Calculated properties

CaLa2Cu (P4/mmm) | r2SCAN | mean Bader atomic volume of calcium: 23.4 Å³ | mean Bader atomic volume of lanthanum: 39.9 Å³ | mean Bader atomic volume of copper: 29.1 Å³
RbNiInCl6 (P312) | r²SCAN+U+rVV10 shifted to the HSE06 gap | long-wavelength refractive index: 1.70 | electronic dielectric constant: 2.90 | refractive index at 589 nm: 1.73 | zero-frequency electronic birefringence Δn(0): 0.021 | 589 nm birefringence: 0.024 | Abbe no.: 38
FeNi (Fd-3m, No. 227) | r2SCAN | Fe 3d projected DOS at the Fermi level (states/eV per Fe atom): 0.75 | Ni 3d projected DOS at the Fermi level (states/eV per Ni atom): 0.68
ordered CaZr0.5Ti0.5SiO5 (P-1, No. 2) | r2SCAN | bulk modulus divided by modulus of rigidity: 1.76 | longitudinal speed of sound: 7.70 km/s | S-wave velocity VS: 4.38 km/s | average sound velocity: 4.87 km/s | Debye temp.: 631 K | minimum lattice thermal conductivity: 1.7 W m⁻¹ K⁻¹